First-principles data

## NaSnCl3 (space group Cmc21)
rVV10 results
lowest zone-centre optic mode frequency (negative when imaginary): 33.36 cm^-1

## HfTi2Au (space group P4/mmm), on the lattice of HfZr2Au
HISS results
lowest zone-centre optic mode frequency (negative when imaginary): 19.74 cm^-1